Simulation summary

wurtzite-type GaN substituted with calcium on 18.8% of the cation sites and compensating nitrogen vacancies on 6.25% of the nitrogen sites, cell and ions relaxed to zero stress, single Ga$_{39}$Ca$_{9}$N$_{45}$ SQS cell by r2SCAN+rVV10 (remark: this method missed its lab check) => optical permittivity perpendicular to c 6.11, optical permittivity along c 6.20
wurtzite ZnO with Li on 16.7% of the cation sites and Ga on 16.7% of the cation sites, stress-free, one quasi-random Zn32Li8Ga8O48 cell by DFT-HSE06 (remark: the same calculation in r2SCAN+rVV10 missed its lab check) => optical permittivity perpendicular to c 3.51, optical permittivity along c 3.57